Simulation summary

[RPBE on r²SCAN geometries] TaN (P-62m), interstitial Re (remark: not checked against measurements; may not be converged with the cell's size): E_sol(Re) vs. bulk Re = 8.85 eV
[RPBE on rescaled r²SCAN geometries] titanium(III) nitride (TiN) (Fm-3m, no. 225), V_N–P complex, P coordinated by 6 Ti, vacancy formation energy included, P referenced to P2 gas and removed N to elemental N (remark: not checked against measurements): energy of solution ΔE_sol (ZPE not included) = 2.99 eV, dissolution energy with r2SCAN zero-point correction = 3.05 eV
[PBEsol on r²SCAN geometries] vanadium(III) nitride (VN) (P-6m2, no. 187), point defect Rh_V, rich limits from the elemental reference phases or the onset of spontaneous vacancy formation, neglecting secondary compound phases (remark: not checked against measurements): solution energy of Rh under V-rich conditions, relative to bulk Rh = 4.51 eV, solution energy of Rh under N-rich conditions, relative to bulk Rh = 1.75 eV
[PBEsol on r²SCAN geometries] RuTi (Pm-3m, no. 221), point defect Ga_Ru, rich limits from the elemental reference phases or the onset of spontaneous vacancy formation, neglecting secondary compound phases (remark: not checked against measurements): solution energy of Ga under Ru-rich conditions, relative to bulk Ga = 0.89 eV, solution energy of Ga under Ti-rich conditions, relative to bulk Ga = -0.62 eV
[r²SCAN+rVV10 on rescaled r²SCAN geometries] TiAlN2 (I4_1/amd, no. 141), V_Al–Br complex, Br coordinated by 6 N, 3 Ti and 1 Al, one Ti atom moved onto a site of Al, vacancy formation energy included, Br referenced to Br2 gas, removed Al referenced to elemental Al (remark: not checked against measurements): energy of solution ΔE_sol (ZPE not included) = 8.70 eV, dissolution energy with r2SCAN zero-point correction = 8.74 eV
[PBEsol on r²SCAN geometries] trimolybdenum silicide (Mo3Si) (Pm-3n, no. 223), point defect La_Mo (remark: not checked against measurements): solution energy of La relative to bulk La and bulk Mo = 3.60 eV
[r²SCAN+rVV10 on r²SCAN geometries] added Ag atom in a-LaAlO3, in charge state +1, E_F = (E_VBM + E_CBM)/2, averaged over the most favourable site per cell (remark: not checked against measurements; a learned potential made the glass): solution energy with bulk silver as the reference state = 1.20 eV, insertion energy relative to an isolated Ag atom = -1.97 eV
[DFT (r2SCAN)] Ti2AlN (P6_3/mmc, no. 194), point defect Cl_i, lowest-energy site, Cl coordinated by 2 Ti and 3 Al, Cl from HCl with H2 as by-product (remark: not checked against measurements): energy of solution ΔE_sol (ZPE not included) = 2.91 eV, solution energy E_sol including zero-point energy = 2.92 eV
[r²SCAN+rVV10 on rescaled r²SCAN geometries] titanium monosilicide (TiSi) (Pnma, no. 62), V_Si–I complex, I adjacent to 7 Ti and 3 Si, including the cost of creating the vacancy, HI as I source with H2 as by-product, elemental reservoir for the removed Si (remark: not checked against measurements): energy of solution ΔE_sol (ZPE not included) = 4.28 eV, dissolution energy with r2SCAN zero-point correction = 4.31 eV
[RPBE on r²SCAN geometries] titanium disilicide (TiSi2) (Fddd, no. 70), point defect Ir_i (remark: not checked against measurements): E_sol(Ir) vs. bulk Ir = 1.56 eV
[RPBE on r²SCAN geometries] MoSi2 (I4/mmm), Mn on Mo's site, rich limits set by the pure elements or spontaneous vacancies, ignoring other compounds (remark: not checked against measurements; may not be converged with the cell's size): solution energy of Mn under Mo-rich conditions, relative to bulk Mn = 0.88 eV, solution energy of Mn under Si-rich conditions, relative to bulk Mn = -0.50 eV
[DFT (r2SCAN)] Hf (P63/mmc), Mn on Hf's site (remark: not checked against measurements): E_sol(Mn) vs. bulk Mn = 0.24 eV
[DFT (r2SCAN)] cobalt disilicide (CoSi2) (Fm-3m, no. 225), point defect Y_Co (remark: not checked against measurements): solution energy of Y relative to bulk Y and bulk Co = 3.91 eV
[DFT (r2SCAN)] added Sn atom in a-Si2N2O, q = 0, ensemble mean over amorphous models, lowest-energy site in each (remark: not checked against measurements; a learned potential made the glass; the guest binds to a flaw of the glass in some cells): solution energy with bulk tin as the reference state = 1.46 eV, insertion energy relative to an isolated Sn atom = -1.66 eV
[optB86b-vdW on r²SCAN geometries] molybdenum hemicarbide (Mo2C) (Pbcn, no. 60), point defect Cr_Mo (remark: not checked against measurements): solution energy of Cr relative to bulk Cr and bulk Mo = 0.36 eV
[r²SCAN+rVV10 on r²SCAN geometries] an extra Rh atom in silicon-rich hydrogenated amorphous silicon nitride (SiN:H) with 13% H, charge -1, Fermi level at mid-gap, mean over cells' lowest sites (remark: not checked against measurements; the glass is a bond-switching model): solution energy with bulk rhodium as the reference state = 0.21 eV, insertion energy relative to an isolated Rh atom = -5.58 eV